DFT results

Heusler Cu$_{2}$InLu (single-crystalline, (111) top surface, in-plane current with I ⟂ [10-1], specularity parameter p = 0 at all surfaces) was studied in r²SCAN + a Boltzmann size-effect model (remark: not checked against measurements; its bulk resistivity comes from a calculation that missed its lab check), where its square-wire resistivity at 295 K (5 nm wide) equals 41.7 μΩ cm, its square-wire resistivity at 295 K (10 nm wide) equals 27.8 μΩ cm and its square-wire resistivity at 295 K (20 nm wide) equals 20.6 μΩ cm.
orthorhombic Ta-Pd compound TaPd$_{2}$ (Immm, #71) ((010) surface orientation, [100] transport direction, no grain boundaries, purely diffuse surface scattering) was studied in r²SCAN + a Boltzmann size-effect model (remark: not checked against measurements; its bulk resistivity comes from a calculation that missed its lab check), where its square-wire resistivity at 295 K (5 nm wide) equals 26.9 μΩ cm, its square-wire resistivity at 295 K (10 nm wide) equals 19.9 μΩ cm and its square-wire resistivity at 295 K (20 nm wide) equals 16.3 μΩ cm.
tetragonal Ta$_{2}$Si (ditantalum silicide) (I4/mcm, #140) ((101) surface orientation, [11-1] transport direction, no grain boundaries, purely diffuse surface scattering) was studied in r²SCAN + a Boltzmann size-effect model (remark: not checked against measurements; its bulk resistivity comes from a calculation that missed its lab check), where its square-wire resistivity at 295 K (5 nm wide) equals 72.5 μΩ cm, its square-wire resistivity at 295 K (10 nm wide) equals 55.6 μΩ cm and its square-wire resistivity at 295 K (20 nm wide) equals 47.0 μΩ cm.
Within RPBE + a Boltzmann size-effect model, trigonal Pd-In compound Pd$_{2}$In$_{3}$ (P-3m1, #164) (orientation-averaged, single crystal, diffuse surface scattering (p = 0)) (remark: not checked against measurements; its bulk resistivity comes from a calculation that missed its lab check) is found to have a square-wire resistivity at 295 K (5 nm wide) of 45.6 μΩ cm, a square-wire resistivity at 295 K (10 nm wide) of 29.4 μΩ cm, a square-wire resistivity at 295 K (20 nm wide) of 21.2 μΩ cm and a square-wire resistivity at 295 K (50 nm wide) of 16.4 μΩ cm.
L12 AuCu$_{3}$ (Pm-3m, #221) ((111) surface orientation, [10-1] transport direction, no grain boundaries, purely diffuse surface scattering) was studied in r²SCAN + a Boltzmann size-effect model (remark: not checked against measurements; its bulk resistivity comes from a calculation that missed its lab check), where its square-wire resistivity at 295 K (5 nm wide) equals 21.9 μΩ cm, its square-wire resistivity at 295 K (10 nm wide) equals 12.5 μΩ cm and its square-wire resistivity at 295 K (20 nm wide) equals 7.72 μΩ cm.
tetra-auricupride (AuCu) ((110) surface orientation, [001] transport direction, no grain boundaries, purely diffuse surface scattering) was studied in RPBE + a Boltzmann size-effect model (remark: not checked against measurements; its bulk resistivity comes from a calculation that missed its lab check; the lattice has imaginary phonons at 295 K in one or more functionals), where its square-wire resistivity at 295 K (5 nm wide) equals 24.1 μΩ cm, its square-wire resistivity at 295 K (10 nm wide) equals 13.8 μΩ cm and its square-wire resistivity at 295 K (20 nm wide) equals 8.49 μΩ cm.
Li2AgSn (F-43m) ((001) top surface, current along [110], single crystal with fully diffuse surfaces) was studied in r²SCAN + a Boltzmann size-effect model (remark: not checked against measurements; its bulk resistivity comes from a calculation that missed its lab check), where its square-wire resistivity at 295 K (5 nm wide) equals 33.8 μΩ cm, its square-wire resistivity at 295 K (10 nm wide) equals 21.1 μΩ cm and its square-wire resistivity at 295 K (20 nm wide) equals 14.7 μΩ cm.
orthorhombic rhodium silicide Rh$_{2}$Si (Pnma, #62) (orientation-averaged, single crystal, diffuse surface scattering (p = 0)) was studied in r²SCAN + a Boltzmann size-effect model (remark: not checked against measurements; its bulk resistivity comes from a calculation that missed its lab check), where its square-wire resistivity at 295 K (5 nm wide) equals 84.5 μΩ cm, its square-wire resistivity at 295 K (10 nm wide) equals 69.4 μΩ cm, its square-wire resistivity at 295 K (20 nm wide) equals 62.1 μΩ cm and its square-wire resistivity at 295 K (50 nm wide) equals 57.9 μΩ cm.
Within PBEsol + a Boltzmann size-effect model, MgIn (P4/mmm) (averaged over orientations, single crystal with fully diffuse surfaces) (remark: not checked against measurements; its bulk resistivity comes from a calculation that missed its lab check) is found to have a square-wire resistivity at 295 K (5 nm wide) of 21.1 μΩ cm, a square-wire resistivity at 295 K (10 nm wide) of 13.1 μΩ cm, a square-wire resistivity at 295 K (20 nm wide) of 9.00 μΩ cm and a square-wire resistivity at 295 K (50 nm wide) of 6.59 μΩ cm.
Within r²SCAN + a Boltzmann size-effect model, B2 AlPd (single-crystalline, (001) top surface, in-plane current with I ⟂ [100], specularity parameter p = 0 at all surfaces) (remark: not checked against measurements; its bulk resistivity comes from a calculation that missed its lab check) is found to have a square-wire resistivity at 295 K (5 nm wide) of 24.7 μΩ cm, a square-wire resistivity at 295 K (10 nm wide) of 16.8 μΩ cm and a square-wire resistivity at 295 K (20 nm wide) of 12.3 μΩ cm.
cubic Cu (copper) (Fm-3m, #225) (orientation-averaged, single crystal, diffuse surface scattering (p = 0)) was studied in RPBE + a Boltzmann size-effect model (remark: not checked against measurements), where its square-wire resistivity at 295 K (5 nm wide) equals 15.4 μΩ cm, its square-wire resistivity at 295 K (10 nm wide) equals 8.68 μΩ cm, its square-wire resistivity at 295 K (20 nm wide) equals 5.25 μΩ cm and its square-wire resistivity at 295 K (50 nm wide) equals 3.16 μΩ cm.
tetragonal lanthanum palladium silicide LaPd$_{2}$Si$_{2}$ (I4/mmm, #139) (orientation-averaged, single crystal, diffuse surface scattering (p = 0)) was studied in RPBE + a Boltzmann size-effect model (remark: not checked against measurements; its bulk resistivity comes from a calculation that missed its lab check), where its square-wire resistivity at 295 K (5 nm wide) equals 49.3 μΩ cm, its square-wire resistivity at 295 K (10 nm wide) equals 35.3 μΩ cm, its square-wire resistivity at 295 K (20 nm wide) equals 28.2 μΩ cm and its square-wire resistivity at 295 K (50 nm wide) equals 24.1 μΩ cm.
Os (P63/mmc) ((0001) top surface, current in that plane and perpendicular to [11-20], single crystal with fully diffuse surfaces) was studied in r²SCAN + a Boltzmann size-effect model (remark: not checked against measurements), where its square-wire resistivity at 295 K (5 nm wide) equals 20.7 μΩ cm, its square-wire resistivity at 295 K (10 nm wide) equals 14.3 μΩ cm and its square-wire resistivity at 295 K (20 nm wide) equals 11.2 μΩ cm.
HfNi2Si2 (I4/mmm) ((111) top surface, current along [1-10], single crystal with fully diffuse surfaces) was studied in r²SCAN + a Boltzmann size-effect model (remark: not checked against measurements; its bulk resistivity comes from a calculation that missed its lab check), where its square-wire resistivity at 295 K (5 nm wide) equals 34.7 μΩ cm, its square-wire resistivity at 295 K (10 nm wide) equals 25.7 μΩ cm and its square-wire resistivity at 295 K (20 nm wide) equals 20.6 μΩ cm.
Within r²SCAN + a Boltzmann size-effect model, A15 Mo3Sn (Pm-3n) ((111) top surface, current in that plane and perpendicular to [10-1], single crystal with fully diffuse surfaces) (remark: not checked against measurements; its bulk resistivity comes from a calculation that missed its lab check) is found to have a square-wire resistivity at 295 K (5 nm wide) of 36.0 μΩ cm, a square-wire resistivity at 295 K (10 nm wide) of 26.4 μΩ cm and a square-wire resistivity at 295 K (20 nm wide) of 21.8 μΩ cm.
Within r²SCAN + a Boltzmann size-effect model, B2 AgLi ((111) surface orientation, [10-1] transport direction, no grain boundaries, purely diffuse surface scattering) (remark: not checked against measurements; its bulk resistivity comes from a calculation that missed its lab check) is found to have a square-wire resistivity at 295 K (5 nm wide) of 31.2 μΩ cm, a square-wire resistivity at 295 K (10 nm wide) of 19.1 μΩ cm and a square-wire resistivity at 295 K (20 nm wide) of 13.1 μΩ cm.